DFT results

DFT (LDA) run on trigonal HfSTe (space group P3m1) finished: density of states within about 0.4 eV of the Fermi level = 0.226 states/eV per atom
DFT (PBEsol) run on trigonal TaNbC (space group P3m1) finished: density of states within about 0.4 eV of the Fermi level = 0.389 states/eV per atom, shear modulus (Hill average) = 128.0 GPa, Young's modulus (Hill average) = 328.6 GPa, elastic constant C11 = 465.0 GPa, elastic constant C12 = 157.5 GPa, elastic constant C13 = 137.8 GPa